Crystal; Space group; Functional; Result; measured
monoclinic GaSiO₃; P2₁, monoclinic; r2SCAN meta-GGA; "density 3.27 g/cm³; energy above competing phases 88 meV/atom; cohesive energy 5.64 eV/atom"; -
Sr3(SH)4S; P-3m1; r²SCAN+rVV10; "density 2.61 g/cm³; energy above competing phases 57 meV/atom; cohesive energy 3.82 eV/atom"; -
tetragonal Al₄Ca; I4/mmm, tetragonal; r2SCAN meta-GGA; "density 2.35 g/cm³; energy above competing phases 1 meV/atom; cohesive energy 3.52 eV/atom; states at Fermi level 0.28 per eV per atom"; Al4Ca (phase not stated): density 2.33 g/cm³ (X-ray density)
Sr8Bi5Cl; I-4; r²SCAN+rVV10; "density 5.82 g/cm³; energy above competing phases 43 meV/atom; cohesive energy 3.43 eV/atom"; -